Simulation summary

Crystal & Case & Functional & Shortest Cl–W distance between the molecule and the surface (Cl in the molecule, W in the surface) [Å] & Shortest Mo–W distance between the molecule and the surface (Mo in the molecule, W in the surface) [Å] & Precursor Mo height above the top non-hydrogen atom of the undisturbed layer [Å] & net Bader charge of the adsorbed molecule [e] \\
\hline
clean (110) facet of W & MoCl5 adsorbed on a full inhibitor layer of benzoic acid (bound by PhCOOH → C7H5O2* + ½ H2; 2.0 per nm²), less one molecule per cell,, surface cell area 1.48 nm² & r2SCAN+rVV10 & 2.46 & 2.52 & 0.1 & -1.67 \\